Within DFT (PBE), ordered Sn0.5Si0.5O2 (space group No. 82) is found to have a conduction-band effective mass of 0.63 m_0.

C2HfSi (space group No. 156) (-2.4% strain along [1-100], no Poisson relaxation) was studied in DFT (r2SCAN), where its conduction-band effective mass equals 0.33 m_0.

B1 BaSe was studied in DFT (LDA), where its conduction-band effective mass equals 0.39 m_0.

tetragonal BaO2 (space group I4/mmm) (at 10 GPa) was studied in DFT (PBEsol), where its conduction-band effective mass equals 0.53 m_0.

Within PW91, C2SiZr (space group No. 156) (+1.2% uniaxial strain parallel to [11-20]) (remark: doubtful) is found to have a conduction-band effective mass of 0.27 m_0.

In the lab, unstrained CSi (zincblende, F-43m) shows an electron mass of 0.31 m_e. Within TPSS, β-CSi (-3% uniaxial strain parallel to [001]) (remark: doubtful: the result may have an error that comes from the set-up or the analysis) is found to have a conduction-band effective mass of 0.30 m_0.

In experiments on OZn (hexagonal (C6v), P63mc) at ambient pressure, the electron mass is 0.28 m_e (single crystal). Within WC, B3 OZn (P = 15 GPa) is found to have a conduction-band effective mass of 0.14 m_0.

scheelite GeO4Zr was studied in DFT (PBEsol), where its conduction-band effective mass equals 0.86 m_0.